Q: What does binary-encounter-Bethe (BEB) theory on G0W0 levels//ωB97X-D3(BJ) give for gaseous TaCl3(OtBu) (name: (tert-butoxo)trichlorotantalum) (remark: not checked against measurements)?
A: The Maxwellian electron-impact ionization rate coefficient at T_e = 2 eV is 7.6e-16 m³/s, the Maxwellian electron-impact ionization rate coefficient at T_e = 3 eV is 5.7e-15 m³/s, the Maxwellian electron-impact ionization rate coefficient at T_e = 5 eV is 3.7e-14 m³/s and the Maxwellian electron-impact ionization rate coefficient at T_e = 10 eV is 1.9e-13 m³/s.

Task: estimate the binary-encounter-Bethe (BEB) theory on G0W0 levels//ωB97X-D3(BJ) result for gaseous FeO(OH)2 (name: dihydroxooxoiron) (remark: not checked against measurements).
Answer: Maxwellian electron-impact ionization rate coefficient at T_e = 2 eV 1.1e-16 m³/s, Maxwellian electron-impact ionization rate coefficient at T_e = 3 eV 1.2e-15 m³/s, Maxwellian electron-impact ionization rate coefficient at T_e = 5 eV 8.9e-15 m³/s and Maxwellian electron-impact ionization rate coefficient at T_e = 10 eV 5.2e-14 m³/s

Task: estimate the binary-encounter-Bethe (BEB) theory on Hartree-Fock orbitals with an ωB97M-V threshold result for gaseous CuF(hfac) (name: fluoro(hexafluoroacetylacetonato)copper) (remark: not checked against measurements).
Answer: Maxwellian electron-impact ionization rate coefficient at T_e = 2 eV 9e-17 m³/s, Maxwellian electron-impact ionization rate coefficient at T_e = 3 eV 9.4e-16 m³/s, Maxwellian electron-impact ionization rate coefficient at T_e = 5 eV 8.7e-15 m³/s and Maxwellian electron-impact ionization rate coefficient at T_e = 10 eV 6.7e-14 m³/s

Task: estimate the binary-encounter-Bethe (BEB) theory on G0W0 levels//ωB97X-D3(BJ) result for gaseous LaCl2I (name: dichloroiodolanthanum) (remark: not checked against measurements).
Answer: Maxwellian electron-impact ionization rate coefficient at T_e = 2 eV 7.3e-16 m³/s, Maxwellian electron-impact ionization rate coefficient at T_e = 3 eV 5.7e-15 m³/s, Maxwellian electron-impact ionization rate coefficient at T_e = 5 eV 3.3e-14 m³/s and Maxwellian electron-impact ionization rate coefficient at T_e = 10 eV 1.5e-13 m³/s

Q: What does binary-encounter-Bethe (BEB) theory on G0W0 levels//ωB97X-D3(BJ) give for gaseous V(OiPr)3 (name: triisopropoxovanadium) (remark: not checked against measurements)?
A: The Maxwellian electron-impact ionization rate coefficient at T_e = 2 eV is 8.2e-16 m³/s, the Maxwellian electron-impact ionization rate coefficient at T_e = 3 eV is 6.6e-15 m³/s, the Maxwellian electron-impact ionization rate coefficient at T_e = 5 eV is 4.4e-14 m³/s and the Maxwellian electron-impact ionization rate coefficient at T_e = 10 eV is 2.4e-13 m³/s.

Q: What does binary-encounter-Bethe (BEB) theory on G0W0 levels//ωB97X-D3(BJ) give for gaseous Mg(SiMe3)Cl (name: chloro(trimethylsilyl)magnesium) (remark: not checked against measurements)?
A: The Maxwellian electron-impact ionization rate coefficient at T_e = 2 eV is 7.4e-16 m³/s, the Maxwellian electron-impact ionization rate coefficient at T_e = 3 eV is 5.5e-15 m³/s, the Maxwellian electron-impact ionization rate coefficient at T_e = 5 eV is 3.3e-14 m³/s and the Maxwellian electron-impact ionization rate coefficient at T_e = 10 eV is 1.6e-13 m³/s.

Q: What does binary-encounter-Bethe (BEB) theory on G0W0 levels//ωB97X-D3(BJ) give for gaseous IrCp(SMe2) (name: (cyclopentadienyl)(dimethyl sulfide)iridium) (remark: not checked against measurements; a ground state's spin is unsure)?
A: The Maxwellian electron-impact ionization rate coefficient at T_e = 2 eV is 3.9e-15 m³/s, the Maxwellian electron-impact ionization rate coefficient at T_e = 3 eV is 1.8e-14 m³/s, the Maxwellian electron-impact ionization rate coefficient at T_e = 5 eV is 7.5e-14 m³/s and the Maxwellian electron-impact ionization rate coefficient at T_e = 10 eV is 2.9e-13 m³/s.

Task: estimate the binary-encounter-Bethe (BEB) theory on G0W0 levels//ωB97X-D3(BJ) result for gaseous OsBr3 (name: osmium tribromide) (remark: not checked against measurements).
Answer: Maxwellian electron-impact ionization rate coefficient at T_e = 2 eV 7.2e-16 m³/s, Maxwellian electron-impact ionization rate coefficient at T_e = 3 eV 5.5e-15 m³/s, Maxwellian electron-impact ionization rate coefficient at T_e = 5 eV 3.3e-14 m³/s and Maxwellian electron-impact ionization rate coefficient at T_e = 10 eV 1.5e-13 m³/s

Q: What does binary-encounter-Bethe (BEB) theory on G0W0 levels//ωB97X-D3(BJ) give for gaseous Te(NH2) (name: amidotellurium) (remark: not checked against measurements)?
A: The Maxwellian electron-impact ionization rate coefficient at T_e = 2 eV is 8.9e-16 m³/s, the Maxwellian electron-impact ionization rate coefficient at T_e = 3 eV is 4.9e-15 m³/s, the Maxwellian electron-impact ionization rate coefficient at T_e = 5 eV is 2.2e-14 m³/s and the Maxwellian electron-impact ionization rate coefficient at T_e = 10 eV is 8.4e-14 m³/s.

Task: estimate the binary-encounter-Bethe (BEB) theory on G0W0 levels//ωB97X-D3(BJ) result for gaseous BH(CO) (name: carbonylhydridoboron) (remark: not checked against measurements).
Answer: Maxwellian electron-impact ionization rate coefficient at T_e = 2 eV 1.6e-16 m³/s, Maxwellian electron-impact ionization rate coefficient at T_e = 3 eV 1.1e-15 m³/s, Maxwellian electron-impact ionization rate coefficient at T_e = 5 eV 6.9e-15 m³/s and Maxwellian electron-impact ionization rate coefficient at T_e = 10 eV 3.6e-14 m³/s

Q: What does binary-encounter-Bethe (BEB) theory on G0W0 levels//ωB97X-D3(BJ) give for gaseous InCl2(OH2) (name: aquadichloroindium) (remark: not checked against measurements)?
A: The Maxwellian electron-impact ionization rate coefficient at T_e = 2 eV is 4.2e-16 m³/s, the Maxwellian electron-impact ionization rate coefficient at T_e = 3 eV is 3.3e-15 m³/s, the Maxwellian electron-impact ionization rate coefficient at T_e = 5 eV is 2.1e-14 m³/s and the Maxwellian electron-impact ionization rate coefficient at T_e = 10 eV is 1e-13 m³/s.

Q: What does binary-encounter-Bethe (BEB) theory on G0W0 levels//ωB97X-D3(BJ) give for gaseous MoO(Me-amd) (name: (N,N'-dimethylacetamidinato)oxomolybdenum) (remark: not checked against measurements)?
A: The Maxwellian electron-impact ionization rate coefficient at T_e = 2 eV is 1.3e-15 m³/s, the Maxwellian electron-impact ionization rate coefficient at T_e = 3 eV is 7.3e-15 m³/s, the Maxwellian electron-impact ionization rate coefficient at T_e = 5 eV is 3.7e-14 m³/s and the Maxwellian electron-impact ionization rate coefficient at T_e = 10 eV is 1.7e-13 m³/s.

Task: estimate the binary-encounter-Bethe (BEB) theory on G0W0 levels//ωB97X-D3(BJ) result for gaseous Ru(tBu-dad) (name: (1,4-di-tert-butyl-1,4-diazabutadiene)ruthenium) (remark: not checked against measurements; a ground state's spin is unsure).
Answer: Maxwellian electron-impact ionization rate coefficient at T_e = 2 eV 4.2e-15 m³/s, Maxwellian electron-impact ionization rate coefficient at T_e = 3 eV 1.9e-14 m³/s, Maxwellian electron-impact ionization rate coefficient at T_e = 5 eV 8.4e-14 m³/s and Maxwellian electron-impact ionization rate coefficient at T_e = 10 eV 3.5e-13 m³/s

Task: estimate the binary-encounter-Bethe (BEB) theory on G0W0 levels//ωB97X-D3(BJ) result for gaseous Nb(NtBu)Cl2 (name: (tert-butylimido)dichloroniobium) (remark: not checked against measurements).
Answer: Maxwellian electron-impact ionization rate coefficient at T_e = 2 eV 6.5e-16 m³/s, Maxwellian electron-impact ionization rate coefficient at T_e = 3 eV 5.3e-15 m³/s, Maxwellian electron-impact ionization rate coefficient at T_e = 5 eV 3.5e-14 m³/s and Maxwellian electron-impact ionization rate coefficient at T_e = 10 eV 1.8e-13 m³/s

Task: estimate the binary-encounter-Bethe (BEB) theory on G0W0 levels//ωB97X-D3(BJ) result for gaseous Sn(OEt) (name: ethoxotin) (remark: not checked against measurements).
Answer: Maxwellian electron-impact ionization rate coefficient at T_e = 2 eV 1.2e-15 m³/s, Maxwellian electron-impact ionization rate coefficient at T_e = 3 eV 5.7e-15 m³/s, Maxwellian electron-impact ionization rate coefficient at T_e = 5 eV 2.6e-14 m³/s and Maxwellian electron-impact ionization rate coefficient at T_e = 10 eV 1e-13 m³/s

Q: What does binary-encounter-Bethe (BEB) theory on G0W0 levels//ωB97X-D3(BJ) give for gaseous GaMe(tBu) (name: (tert-butyl)(methyl)gallium) (remark: not checked against measurements)?
A: The Maxwellian electron-impact ionization rate coefficient at T_e = 2 eV is 9.4e-16 m³/s, the Maxwellian electron-impact ionization rate coefficient at T_e = 3 eV is 5.5e-15 m³/s, the Maxwellian electron-impact ionization rate coefficient at T_e = 5 eV is 3e-14 m³/s and the Maxwellian electron-impact ionization rate coefficient at T_e = 10 eV is 1.4e-13 m³/s.